Calculated properties

At the DD-r2SCAN level, a nearest-neighbor Fᵢ–Li_Zn pair in InGaZnO₄ in P2/m, monoclinic (with its cations ordered, net spin 4 μB at charge +2 and 3 μB at charge +1) (remark: the same atoms are lower as another defect) shows a (2+/1+) CTL above the VBM of 0.66 eV and a (2+/1+) CTL below the CBM of 3.42 eV.